DFT results

Within r2SCAN+rVV10 with HSE06 band edges, a P_i center in ordered In0.75Al0.25As (P-43m) (ordered compound, μ_i set to the pure elements) (remark: a lower state may be missing; not checked against measurements) is found to have a formation energy ΔE_f with the Fermi level at the center of the bandgap of 2.50 eV and a q minimizing the formation energy E_f(q) at E_F = E_g/2 above the VBM of 1 e.
the overall reaction MoF6(g) + 3 HCHO(g) → Mo(s) + 3 CO(g) + 6 HF(g) was studied in rev-vdW-DF2 (remark: this method missed its lab check, putting depositions too far uphill), where its reaction energy (electronic) equals 2.68 eV, its Gibbs free energy of reaction at 200 °C and 1 bar partial pressure of each gas equals -0.82 eV, its Gibbs free energy of reaction at 300 °C and 1 bar partial pressure of each gas equals -1.52 eV and its Gibbs free energy of reaction at 400 °C and 1 bar partial pressure of each gas equals -2.22 eV.
the CoAl/AlN/CoAl stack in short circuit ((0001)-oriented wurtzite film, Al-terminated (001) electrodes) (monodomain ferroelectric 8 cation layers thick, CsCl-type CoAl constrained to its in-plane lattice, abrupt interfaces) was studied in r2SCAN+rVV10 (remark: the same calculation in HSE06 missed its lab check), where its E_C − E_F at the interface that the polarisation points away from equals 1.74 eV, its Φ_n (P pointing toward the interface) equals 2.91 eV, its depth of the valence-band maximum below the electrode Fermi level (P away from the interface) equals 3.21 eV and its φ_Bp at the interface where P points from the film into the electrode equals 2.04 eV.
The reaction N-H* + Ru(C6H6)(chd) → N-Ru(C6H6)(chd·H)* (Ru(C6H6)(chd) = (benzene)(1,3-cyclohexadiene)ruthenium) at a full inhibitor layer of acetic acid (bound by AcOH + NH2* → C2H3O2* + NH3; 4.3 per nm²), less one molecule per cell, on amorphous Si3N4 with 4.3 NH2 and 4.3 NH per nm² (1.16 nm² cell, gas at 10 Pa) was studied in transition-state theory on HSE06-D3(BJ)//r2SCAN+rVV10 (remark: not checked against measurements; a spectator ligand has slipped on or left its metal; its edge-sharing tetrahedra may be unusually reactive; one patch of a glass that a learned potential made; the slab has a lower form; with estimated vibrations), where its Arrhenius activation energy of the surface reaction starting from the adsorbed state at 250 °C equals 2.15 eV, its log10(k/s⁻¹) from the adsorbed state at 250 °C equals -7.4, its lg(k_rev/s⁻¹), T = 250 °C equals 6.1 and its log10 of the site-normalized forward reaction rate in s⁻¹ at 250 °C, treating the reaction as irreversible equals -14.1.
A Cl atom (in Cl4Mo; bonded to Mo, and to 3 W of the surface; one of 2 alike) of the adsorbed product of the step MoCl5 → MoCl4* + Cl* on bare W(110) slab (surface coverage 0.88 nm⁻²) was studied in r2SCAN ΔSCF on r2SCAN+rVV10 geometries (remark: not checked against measurements; the product may have lower forms), where its Cl 2p3/2 binding energy shift relative to Cl bonded to H in gas-phase HCl (work function of the adsorbate-free surface added) equals -2.86 eV, its initial-state term of ΔE_B(Cl 2p3/2) relative to Cl attached to H in HCl gas, after adding the work function Φ of the adsorbate-free surface equals 1.58 eV and its Cl 2p3/2 core-level shift minus its initial-state part, both relative to Cl bonded to H in gas-phase HCl and with the adsorbate-free surface work function added equals -4.44 eV.
Within ωB97M-V//ωB97X-D3(BJ), the gas-phase dissociative electron attachment e⁻ + CuCp → Cu + Cp⁻ (remark: not checked against measurements) is found to have a thermodynamic energy threshold E_thr at 0 K of 0.60 eV.
the gas-phase dissociative ionization e⁻ + MoO(OMe) → Mo(OMe) + O⁺ + 2 e⁻ was studied in CCSD(T)//ωB97X-D3(BJ) (remark: not checked against measurements; a large triples correction), where its thermodynamic energy threshold E_thr at 0 K equals 20.40 eV.
An O atom (of a hydroxyl; neighbours Zn at 2.03 Å (which has 4 O), Zn at 2.11 Å (5 O), In at 2.18 Å (6 O); H at 0.983 Å; 0.98 Å from the defect) at interstitial H (charge +1; as a hydroxyl; nearest metals In at 2.5 Å, Zn at 2.5 Å, Zn at 2.5 Å, Ga at 2.9 Å and In at 3.2 Å) in In-Ga-Zn oxide (amorphous, 1:1:2 metal atomic ratio) was studied in HSE06 ΔSCF on r2SCAN geometries (remark: a learned potential made the glass; without the cell's charged background, about 0.2 eV higher per unit of positive charge), where its O 1s binding energy relative to the average for oxygen in the defect-free film equals 1.92 eV.
Within ωB97X-D3(BJ), gaseous SiH(NiPr2) (name: (diisopropylamido)hydridosilicon) is found to have a Si–H distance (center to ligand) of 1.528 Å, a distance between the silicon and nitrogen atoms of 1.706 Å and a bond angle ∠(H–Si–N) of 97 degrees.
Within optB88-vdW//r2SCAN+rVV10, the reaction O-[C10H23Si]* + Ru(EtCp)2 → O-Ru(EtCp)* + [C10H23Si]EtCp (Ru(EtCp)2 = bis(ethylcyclopentadienyl)ruthenium) at a full inhibitor layer of (dimethylamino)dimethyl(octyl)silane (bound by SiMe2(nOct)(NMe2) + H* → SiC10H23* + C2H7N; 0.7 per nm²) on methylated amorphous SiO2 with 2.8 Si-CH3/nm² and 1.4 OH/nm² (model of SiOCH) (supercell area of 1.45 nm²) (remark: not checked against measurements; a higher saddle may lie on the way; from a constrained structure, not a true saddle; one patch of a glass that a learned potential made; the slab may have a lower form) is found to have an E_TS relative to the separated reactants of 2.52 eV and an activation barrier from the adsorbed state of 3.45 eV.
gaseous GaMe(OSiMe3) (name: methyl(trimethylsiloxo)gallium) was studied in PBE0-D3(BJ)//ωB97X-D3(BJ) (remark: not checked against measurements), where its vertical IE equals 7.47 eV, its adiabatic ionization energy equals 6.29 eV, its vertical electron affinity EA_v equals 1.01 eV, its adiabatic electron affinity E_ea equals 1.48 eV and its vertical detachment energy of the anion equals 1.83 eV.
The reaction O-H* + WF6 → O-WF5* + HF at a full inhibitor layer of acetic acid (bound by AcOH + OH* → C2H3O2* + H2O; 5.4 per nm²), less one molecule per cell, on amorphous Al2O3 with 7.2 OH per nm² (1.11 nm² cell, gas at 10 Pa) was studied in transition-state theory on HSE06-D3(BJ)//r2SCAN+rVV10 (remark: not checked against measurements; one patch of a glass that a learned potential made; the reference layer relaxed to a lower form; the slab has a lower form; with estimated vibrations), where its base-10 logarithm of the per-site net rate in s⁻¹ at 250 °C, assuming no competing reactions equals -13.8, its base-10 logarithm of the per-site net rate in s⁻¹ at 400 °C, assuming no competing reactions equals -10.8 and its base-10 logarithm of the per-site net rate in s⁻¹ at 550 °C, assuming no competing reactions equals -9.0.
A Ga atom (bonded to 4 O; 3.54 Å from the defect) at an O vacancy (charge +2; the missing O was bonded to 2 In and 1 Ga; nearest metals In at 2.3 Å, In at 2.4 Å, Ga at 2.6 Å, Zn at 3.4 Å and Ga at 3.5 Å) in In-Ga-Zn oxide (amorphous, 3:1:2 metal atomic ratio) was studied in r²SCAN (remark: such values missed their lab check; a learned potential made the glass), where its NQCC C_Q for Ga-71 equals 10.5 MHz and its electric-field-gradient (EFG) asymmetry η equals 0.57.
Within r²SCAN, the 10 O atoms (those within 4 Å of the defect) at an O vacancy holding one H (charge -1; as H on metal; the missing O was bonded to 1 In, 1 Ga and 1 Zn; nearest metals Ga at 1.8 Å, Zn at 2.1 Å, In at 2.7 Å, In at 3.0 Å and Zn at 3.0 Å) in In-Ga-Zn oxide (amorphous, 5:1:6 metal atomic ratio) (remark: not checked against measurements; a learned potential made the glass; it may ionize in a larger cell; metals trap two of the electrons, and in HSE06 such forms are almost never as stable as charge +1; includes a lasting rearrangement of the glass; without the cell's charged background, about 0.2 eV higher per unit of positive charge) is found to have an average initial-state O 1s BE shift vs. the same atoms in the defect-free cell of 0.06 eV.
Within PBE0-D3(BJ), the gas-phase reaction SeH(NH2) → Se + NH3 is found to have an imaginary frequency of the transition state (absolute value) of 1578 cm⁻¹, a Se···H separation in the TS structure for the bond undergoing scission of 1.577 Å, a Se···N separation in the TS structure for the bond undergoing scission of 2.003 Å and an internuclear distance of the partially formed N-H bond in the activated complex of 1.383 Å.
Within rev-vdW-DF2, Rh(CH2CHCH2)3 adsorbed on Rh(111) precovered with 5.1 O per nm² (1.57 nm² cell) is found to have an adsorbate net charge from Bader charge analysis of 0.45 e, a change in surface work function after adsorption of -1.96 eV and a highest harmonic vibrational frequency of the adsorbate of 3128 cm⁻¹.